{"formula": "rock-salt NaBr", "case": "(001) in-plane biaxial strain of +3%", "xc": "DFT (PBEsol)", "E(ε) − E(0) [meV atom⁻¹]": 6.554, "mean biaxial stress (tension positive) [GPa]": 1.236}
{"formula": "ordered Ge₀.₇₅Sn₀.₂₅", "sg": "P4̄m2", "case": "-1.2% [110] uniaxial strain", "xc": "PET-OMAD-S (machine-learned potential)", "E(ε) − E(0) [meV atom⁻¹]": 0.623, "uniaxial stress (+ tensile, − compressive) [GPa]": -0.637}
{"formula": "InBNSb", "sg": "R3m", "case": "+0.75% [112̄0] uniaxial strain", "xc": "SevenNet-l3i5 (machine-learned potential)", "E(ε) − E(0) [meV atom⁻¹]": 0.152, "uniaxial stress (+ tensile, − compressive) [GPa]": 0.354}
{"formula": "Pt₃Ni₃Sn₂", "sg": "P4̄m2", "case": "-2.4% [110] uniaxial strain", "xc": "DFT (PBEsol)", "E(ε) − E(0) [meV atom⁻¹]": 6.817, "uniaxial stress (+ tensile, − compressive) [GPa]": -6.430}
{"formula": "Sr₂MnS₄", "sg": "I4/mmm", "case": "(001) in-plane biaxial strain of +1.2%", "xc": "DFT (PBEsol)", "remark": "doubtful", "E(ε) − E(0) [meV atom⁻¹]": 2.094}
{"formula": "LaGaO3", "sg": "Imma", "case": "-1.6% biaxial strain in the (010) plane", "xc": "DFT (PBEsol)", "E(ε) − E(0) [meV atom⁻¹]": 6.458, "mean biaxial stress (tension positive) [GPa]": -5.288}
{"formula": "HfTi2V2N5", "sg": "R-3m", "case": "+1.6% uniaxial strain along [0001]", "xc": "PET-OMat-S (machine-learned potential)", "E(ε) − E(0) [meV atom⁻¹]": 2.358, "uniaxial stress (+ tensile, − compressive) [GPa]": 4.818}
{"formula": "Mo₂IrCo", "sg": "P3m1", "case": "(0001) in-plane biaxial strain of -0.5%", "xc": "PET-OMat-S (machine-learned potential)", "E(ε) − E(0) [meV atom⁻¹]": 1.019, "mean biaxial stress (tension positive) [GPa]": -2.304}
{"formula": "rock-salt SnTe", "case": "(001) in-plane biaxial strain of +2%", "xc": "DFT (PBE)", "E(ε) − E(0) [meV atom⁻¹]": 8.986, "mean biaxial stress (tension positive) [GPa]": 2.030}
{"formula": "GeSi2O6", "sg": "C222", "case": "-1% biaxial strain in the (001) plane", "xc": "DFT (PBE)", "E(ε) − E(0) [meV atom⁻¹]": 1.244, "mean biaxial stress (tension positive) [GPa]": -1.165}
{"formula": "SnSi3Ge4", "sg": "Cm", "case": "+1.6% biaxial strain in the (001) plane", "xc": "PET-MAD-S 1.6 (machine-learned potential)", "E(ε) − E(0) [meV atom⁻¹]": 5.655, "mean biaxial stress (tension positive) [GPa]": 2.361}
{"formula": "monoclinic wolframite ScNbO₄", "case": "(001) in-plane biaxial strain of +1%", "xc": "DFT (PBEsol)", "E(ε) − E(0) [meV atom⁻¹]": 1.833, "mean biaxial stress (tension positive) [GPa]": 2.808}
{"formula": "FeNiB2", "sg": "P21/m", "case": "+1.6% uniaxial strain along [001], other dimensions held", "xc": "PET-OMat-S (machine-learned potential)", "E(ε) − E(0) [meV atom⁻¹]": 2.196, "uniaxial stress (+ tensile, − compressive) [GPa]": 5.459}
{"formula": "ordered Ga₁.₅Al₀.₅O₃", "sg": "Cm", "case": "-1.2% [010] uniaxial strain", "xc": "PET-OMAD-S (machine-learned potential)", "E(ε) − E(0) [meV atom⁻¹]": 1.341, "uniaxial stress (+ tensile, − compressive) [GPa]": -3.503}
{"formula": "Ga₃Al₂AsSb₄", "sg": "Imm2", "case": "[100]–[001] shear strain: +4.5%", "xc": "DFT (PBEsol)", "E(ε) − E(0) [meV atom⁻¹]": 6.886, "shear stress σ_s [GPa]": 1.769}
{"formula": "zinc-blende CuCl", "sg": "F-43m", "case": "-1% uniaxial strain along [001]", "xc": "DFT (PBEsol)", "E(ε) − E(0) [meV atom⁻¹]": 0.127, "uniaxial stress (+ tensile, − compressive) [GPa]": -0.173}
{"formula": "Sn₂GeSe₃", "sg": "P3̄m1", "case": "(101̄0) in-plane biaxial strain of -3%", "xc": "DFT (PBE)", "E(ε) − E(0) [meV atom⁻¹]": 14.91, "mean biaxial stress (tension positive) [GPa]": -3.117}
{"formula": "ordered In₀.₅Ga₀.₅P", "sg": "P3m1", "case": "+1% [112̄0] uniaxial strain", "xc": "GFN1-xTB (tight binding)", "E(ε) − E(0) [meV atom⁻¹]": 0.617, "uniaxial stress (+ tensile, − compressive) [GPa]": 0.858}
{"formula": "AgCrHfS₄", "sg": "P2/m", "case": "+1.6% strain along [100], no Poisson relaxation", "xc": "PET-OMat-S (machine-learned potential)", "E(ε) − E(0) [meV atom⁻¹]": 1.807, "uniaxial stress (+ tensile, − compressive) [GPa]": 1.742}
{"formula": "SnSiTe", "sg": "P4/nmm", "case": "+2.4% biaxial (001) strain at constant perpendicular cell length", "xc": "rVV10", "remark": "doubtful", "E(ε) − E(0) [meV atom⁻¹]": 9.865}
{"formula": "YSc₂InN₄", "sg": "I4/mmm", "case": "+0.75% [100] uniaxial strain", "xc": "PET-MAD-S 1.6 (machine-learned potential)", "E(ε) − E(0) [meV atom⁻¹]": 0.594, "uniaxial stress (+ tensile, − compressive) [GPa]": 2.012}
{"formula": "beta-Si3N4", "sg": "P63/m", "case": "+3% uniaxial strain along [11-20]", "xc": "MACE-MPA-0+D3(BJ) (machine-learned potential)", "E(ε) − E(0) [meV atom⁻¹]": 9.712, "uniaxial stress (+ tensile, − compressive) [GPa]": 10.11}
{"formula": "CSi₅", "sg": "I4̄m2", "case": "[100]–[001] shear strain: +1.5%", "xc": "MEAM (force field)", "E(ε) − E(0) [meV atom⁻¹]": 0.965, "shear stress σ_s [GPa]": 1.230}
{"formula": "AlIn₂GaO₆", "sg": "R3", "case": "(0001) in-plane biaxial strain of -4.5%", "xc": "MACE-MPA-0 (machine-learned potential)", "E(ε) − E(0) [meV atom⁻¹]": 57.17, "mean biaxial stress (tension positive) [GPa]": -18.93}